First-principles data

* hydrogen interstitial near the heterointerface of an amorphous Al2O3 film on amorphous SiO2, within amorphous SiO2, 4.3 Å off interface 2, attached to 1 O in charge state q = +1, to 1 Si in charge state q = -1: HISS (remark: one site in one model; a metastable level in HSE06; its rebonding leaves an atom further out short of a bond; the H stays a proton, with its electrons on the stack's own atoms; the same calculation in HSE06 missed its lab check) E(0/-1) − E_V, with E_V of amorphous Al2O3 4.23 eV